Simulation summary

According to DD-PBE0, F_i defect in amorphous In-Ga-Zn oxide, cation ratio In:Ga:Zn = 10:1:1 (at a site where it rests at charge -1 as a fluoride ion, with F bonded to In at 2.16 Å, In at 2.33 Å, In at 2.52 Å, Fermi level at the conduction band minimum, against ½F2) (remark: a learned potential made the glass; not checked against measurements; one site in one model) has an E_form, charge state -1 of -3.17 eV. At the PBE0-D3(BJ)//ωB97X-D3(BJ) level, the gas-phase ion-pair formation e⁻ + ZnMe(dmp) → ZnMe⁻ + dmp⁺ (rearranged) + e⁻ (dmp: 3-dimethylaminopropyl) (remark: not checked against measurements) shows a 0 K thermochemical threshold energy of 7.47 eV. At the r2SCAN molecular dynamics level, a recoiling As atom in GaAs (F-43m) (bonded to 4 Ga, 144-atom cell at 0 K, kicked along [-0.08 -1 -0.75], 33° from pointing at a bonded neighbour, on a line that passes 0.6 Å from the As atom 4.0 Å ahead, one trajectory after a recoil of 24.8 eV) shows a distance of the primary knock-on atom (PKA) from its initial position at 674.97 fs of 4.03 Å and a distance of the primary knock-on atom (PKA) from its initial position at 1012.47 fs of 4.53 Å. At the r2SCAN+rVV10 level, fluorinated m-ZrO2(-111) (18.0 F/nm²) with adsorbed AsH3 (coverage 0.75 per nm², intact) (remark: the surface is metastable, as it has a lower form; a bond of the surface opens) shows a min. d(As–Zr), adsorbate As to surface Zr of 3.10 Å and a largest change in As–H bond distance upon adsorption of -0.017 Å. At the harmonic transition-state theory on optB88-vdW//rev-vdW-DF2 level, the reaction NbH3Cp2* → NbH3(Cp)* + (Cp)* on Si-terminated NbSi2(10-12) (remark: the same calculation in rev-vdW-DF2 missed its lab check on barriers; the surface itself rearranges) shows a 300 °C reverse rate constant per site at unit coverages, log10(k/s⁻¹) of -2.8. At the RPBE//rev-vdW-DF2 level, HCHO/Mo(111) (remark: the same calculation in rev-vdW-DF2 missed its lab check on binding energies) shows a harmonic-oscillator adsorption free energy at 10 Pa, 200 °C of -0.22 eV, a harmonic-oscillator adsorption free energy at 10 Pa, 300 °C of 0.03 eV and a harmonic-oscillator adsorption free energy at 10 Pa, 400 °C of 0.29 eV. According to PBE0-D3(BJ)//ωB97X-D3(BJ), the gas-phase oxidative addition Ru(dmbd)(CO)2 + CH3OH → RuH(CH3O)(dmbd)(CO)2 (dmbd: 2,3-dimethylbutadiene) (remark: the same calculation in ωB97M-V missed its lab check on activation energies; part of the path wasn't followed, so the barrier may be higher) has an enthalpy barrier at 298 K with respect to the free reactants on the singlet potential energy surface of 83.5 kJ mol⁻¹. According to r2SCAN, substitutional Ni on the Rh site at the Σ3 (111)[1-10] symmetric tilt grain boundary of CsCl-type RhAl (substituting on the most compressed Rh site, one solute atom per 0.61 nm²) (remark: not checked against measurements) has an energy of the segregated solute minus that of the solute on a substitutional site in bulk RhAl of -0.20 eV. At the r2SCAN with HSE06 band edges level, boron in an interstitial position (B_i) in Si2CN4 (silicon carbodiimide nitride) (Aea2, orthorhombic) (with chemical potentials relative to the elements of -2.75 eV for B) (remark: a lower state may be missing; the host itself is unstable; the chemical potentials are unsure; an unsure finite-size correction; not checked against measurements) shows an E_form at the VBM (q = +3) of 0.64 eV and an E_form at the VBM (q = -3) of 18.04 eV. At the HSE06 ΔSCF on r2SCAN geometries level, an In atom (with a share of the trapped electrons; neighbours O at 2.18, 2.20, 2.25 and 2.29 Å; nearest metal In at 2.93 Å; 4.2 Å from the defect) at interstitial H (charge -1; as a hydroxyl; nearest metals In at 2.6 Å, In at 2.7 Å, In at 3.0 Å, In at 3.2 Å and In at 3.2 Å) in amorphous In2O3 (a-In2O3) (remark: not checked against measurements; a learned potential made the glass; it may ionize in a larger cell; metals trap two of the electrons, and in HSE06 such forms are almost never as stable as charge +1; includes a lasting rearrangement of the glass; without the cell's charged background, about 0.2 eV higher per unit of positive charge) shows an In 3d XPS binding energy shift vs. the mean over In atoms in the defect-free film of -0.30 eV. At the HSE06 level, boron in an interstitial position (B_i) in tetragonal hafnium oxide (remark: this charge state isn't settled) shows a nearest-neighbour B–O distance, charge state +3 of 1.48 Å and a nearest-neighbour B–O distance, charge state -3 of 1.45 Å. At the PBEsol on HSE06 geometries level, the model's 2 O atoms bonded to two Al, one Ga and one Zn in the amorphous Al2O3 in a stack of amorphous Al2O3 film on amorphous InGa3Zn2O8 (remark: atoms' shifts narrowly missed their lab check; one small model of the interface; includes this model's interface dipole) shows a mean O 1s chemical shift (initial state) from the average binding energy in the bulk-like region of the amorphous InGa3Zn2O8 of -0.06 eV, a lowest initial-state O 1s BE shift with respect to the average line position inside the a-InGa3Zn2O8 of -0.20 eV and an O 1s ΔBE_max (initial state, vs. a-InGa3Zn2O8 interior mean) of 0.08 eV.